First-principles data

| compound | space group | theory | remark | top optical phonon [cm-1] |
|---|---|---|---|---|
| IrPdGe2 | P21 | PET-OMat-S (machine-learned potential) | without LO-TO splitting | 205 |
| MnNiC2O6 | No. 148 | PBEsol | without LO-TO splitting | 1402 |